CF3COOH on 1 ML fcc-site H preadsorbed on Ru(0001), coverage 0.99 per nm², intact
functional: r²SCAN+rVV10
remark: at best metastable, as a reacted form is lower in r2SCAN+rVV10
minimum nonbonded O(ads)···Ru(surf) distance: 3.45 Å
largest-magnitude change in C-F bond length on adsorption (signed): 0.004 Å
largest-magnitude change in C-O bond length on adsorption (signed): 0.003 Å
largest-magnitude change in O-H bond length on adsorption (signed): 0.002 Å